Compound & Method & Remark & Result \\
\hline
a single Cu adatom on Al(111) & PBEsol & the same calculation in r2SCAN+rVV10 missed its lab check on barriers & adatom migration barrier for hopping in the most favourable direction 0.025 eV \\
a single W adatom on Ru(0001) with Ag in a quarter of its top layer & PBEsol & not checked against measurements; the added element's arrangement is assumed & adatom migration barrier for hopping in the most favourable direction 2.455 eV; adatom–substrate atom exchange barrier 2.431 eV \\
a single Zn adatom on bare InAs(110) & rev-vdW-DF2 & the same calculation in r2SCAN+rVV10 missed its lab check on barriers & adatom migration barrier for hopping in the most favourable direction 0.365 eV; E$_d$ (hopping, second easiest direction) 0.521 eV \\
one Mg adatom on O/TiN(111) (θ_O = 1 ML, O on the sites of the next N layer) & r²SCAN+rVV10 & this method missed its lab check on barriers; an idealized termination & adatom migration barrier for hopping in the most favourable direction 0.684 eV \\
single osmium adatom on the clean tantalum-terminated (0001) surface of θ-TaN & RPBE & the same calculation in r2SCAN+rVV10 missed its lab check on barriers & adatom migration barrier for hopping in the most favourable direction 0.488 eV \\
isolated Co adatom on Rh(111) covered with 0.25 ML of Cl & r²SCAN+rVV10 & not checked against measurements; the search for paths was incomplete; the slab's magnetism may be an artefact; the added element's arrangement is assumed & adatom migration barrier for hopping in the most favourable direction 0.342 eV \\
a single Co adatom on bare β-Si3N4(0001) & r²SCAN+rVV10 & this method missed its lab check on barriers; the adatom is metastable, as it's lower once it enters or rearranges the surface; assumes that the spin changes freely along the path; the surface is metastable, as it has a lower form & adatom migration barrier for hopping in the most favourable direction 1.243 eV \\
one adsorbed Os atom on an Pd(100) substrate & PBEsol & the same calculation in r2SCAN+rVV10 missed its lab check on barriers; the adatom is metastable, as it's lower once it enters or rearranges the surface & adatom migration barrier for hopping in the most favourable direction 1.535 eV; adatom–substrate atom exchange barrier 0.149 eV \\
isolated Co atom adsorbed on Ta(110) covered by two pseudomorphic W overlayers & r²SCAN+rVV10 & not checked against measurements; the added element's arrangement is assumed & adatom migration barrier for hopping in the most favourable direction 0.594 eV \\
single C adatom on one-layer MoSe$_2$ & PBEsol & the same calculation in r2SCAN+rVV10 missed its lab check on barriers; the adatom is metastable, as it's lower once it enters or rearranges the surface; it may sink or react before it hops & adatom migration barrier for hopping in the most favourable direction 2.084 eV \\
one adsorbed Nb atom on an W(211) substrate & r²SCAN+rVV10 & this method missed its lab check on barriers; the program warned about an electronic state; the slab's magnetism may be an artefact & adatom migration barrier for hopping in the most favourable direction 0.669 eV; E$_d$ (hopping, second easiest direction) 2.964 eV; adatom–substrate atom exchange barrier 2.102 eV \\
a single Na adatom on 4H-SiC(0001), with one H on each top Si atom & rev-vdW-DF2 & the same calculation in r2SCAN+rVV10 missed its lab check on barriers & adatom migration barrier for hopping in the most favourable direction 0.025 eV \\
a single Rh adatom on monolayer 1T-PtS2 & PBEsol & the same calculation in r2SCAN+rVV10 missed its lab check on barriers & adatom migration barrier for hopping in the most favourable direction 0.352 eV \\
isolated Si adatom on the clean, W-terminated WC(0001) surface & r²SCAN+rVV10 & this method missed its lab check on barriers & adatom migration barrier for hopping in the most favourable direction 0.381 eV \\
one adsorbed Ge atom on an Zr(0001) substrate & r²SCAN+rVV10 & this method missed its lab check on barriers; the slab's magnetism may be an artefact & adatom migration barrier for hopping in the most favourable direction 0.114 eV \\
Ge adatom on bare TiC(100) & RPBE & the same calculation in r2SCAN+rVV10 missed its lab check on barriers & adatom migration barrier for hopping in the most favourable direction 0.113 eV \\
one adsorbed P atom on an Ag(100) substrate & PBEsol & the same calculation in r2SCAN+rVV10 missed its lab check on barriers & adatom migration barrier for hopping in the most favourable direction 1.090 eV \\
single Al adatom on monolayer h-BN under 3% of biaxial tension & r²SCAN+rVV10 & this method missed its lab check on barriers & adatom migration barrier for hopping in the most favourable direction 0.074 eV \\
Ir adatom on bare ZrN(100) & RPBE & the same calculation in r2SCAN+rVV10 missed its lab check on barriers; the program warned about an electronic state & adatom migration barrier for hopping in the most favourable direction 0.606 eV \\
a single Au adatom on Ti(0001) under 3% of biaxial tension & PBEsol & not checked against measurements & adatom migration barrier for hopping in the most favourable direction 0.119 eV \\
a single W adatom on graphene under 1.5% of biaxial tension & rev-vdW-DF2 & the same calculation in r2SCAN+rVV10 missed its lab check on barriers; relaxed in another spin state, of nearly the same energy; assumes that the spin changes freely along the path; functionals disagree on its spin & adatom migration barrier for hopping in the most favourable direction 0.154 eV \\
single Mn atom adsorbed on monolayer 1T-SnS$_2$ & HSE06//r²SCAN+rVV10 & the same calculation in r2SCAN+rVV10 missed its lab check on barriers; the program warned about an electronic state; may depend on the cell and k-mesh & adatom migration barrier for hopping in the most favourable direction 1.184 eV \\